| Crystal | System | Functional | Remark | Wall energy [mJ/m²] | Barrier for the whole wall to move one step (with oxygen staying in its cation tetrahedron) [mJ/m²] | Field that removes the barrier for the whole wall to move at 0 K (with oxygen staying in its cation tetrahedron) [MV/cm] | Change in polarization across the wall (with oxygen staying in its cation tetrahedron) [μC/cm²] | Expansion across the wall [pm] |
|---|---|---|---|---|---|---|---|---|
| 180° domain wall of (110) orientation in HfO₂ in its polar orthorhombic Pca2_1 structure | with the tetragonal pattern reversed and the polar layers in register | r²SCAN+rVV10 | not checked against measurements | 171.3 | 688.2 | 44 | 108.0 | -7 |